formula & system & theory & remark & free-surface segregation energy from a substitutional site in bulk NiAl (negative if bound) (solute left where the cleavage finds it) [eV] \\
\hline
Ta substituting for Ni at the Σ3 (112)[1-10] symmetric tilt grain boundary in NiAl with the CsCl structure & one impurity atom per 0.80 nm² & r2SCAN & not checked against measurements & -0.69 \\